Computed values

Q³ α-cristobalite SiO2(101) surface (4.9 SiOH nm⁻²), band of the O-H stretch of hydrogen-bonded OH bonded to Si (the lower in wavenumber of 2 such; one mode per cell) at the reacting site after the step Ge-O-H* + Hf(NMe2)4 → Ge-O-Hf(NMe2)3* + HNMe2 (earlier: GeCl4 binds at O-H and loses Cl as HCl, then H2O replaces the grafted group's Cl with OH, releasing HCl (three times)), 1.6 nm² cell by rev-vdW-DF2 (remark: such values missed their lab check in r2SCAN+rVV10; the product may have lower forms) → harmonic vibrational frequency 3015 1/cm